WV (221) surface in Fd-3m, #227 by DFT (PBEsol) -> WF 4.33 eV